{"formula": "AgPt2Sc", "sg": "I4/mmm", "case": "Li at the Ag position (Li_Ag), site fraction 1/8", "xc": "r2SCAN+SOC", "remark": "doubtful: it includes the strain energy of another functional's geometry", "substitution energy [eV]": -0.72}
{"formula": "SbSeCl", "case": "S substituting for Se in a sheet, 1 in 10", "xc": "r2SCAN", "remark": "doubtful: it includes the strain energy of another functional's geometry", "substitution energy [eV]": -0.04}
{"formula": "ordered HfS1.5Se0.5", "case": "Te at the Se position (Te_Se) in a sheet, site fraction 1/6", "xc": "PBEsol", "substitution energy [eV]": 0.87}
{"formula": "Ga2In5AsSb6", "sg": "Cm", "case": "Al at the Ga position (Al_Ga) (next to 1 As and 3 Sb), site fraction 1/6", "xc": "r2SCAN", "substitution energy [eV]": -0.16}
{"formula": "Ni8Fe3Mn", "sg": "F222", "case": "Mo at the Fe position (Mo_Fe) (next to 12 Ni), site fraction 1/9", "xc": "PET-OMat-S (machine-learned potential)", "substitution energy [eV]": 0.16}
{"formula": "GaIn2P2Sb", "sg": "Cm", "case": "Sn at the In position (Sn_In) (next to 3 P and 1 Sb), site fraction 1/12", "xc": "LDA", "remark": "doubtful: it includes the strain energy of another functional's geometry", "substitution energy [eV]": 0.89}
{"formula": "SrAg2Al5", "sg": "Immm", "case": "Au substituting for Ag, 1 in 8", "xc": "r2SCAN+SOC", "substitution energy [eV]": -1.25}
{"formula": "La5In3O", "sg": "Fmmm", "case": "Pb substituting for In (9-fold site), 1 in 12", "xc": "r2SCAN+rVV10", "substitution energy [eV]": -0.50}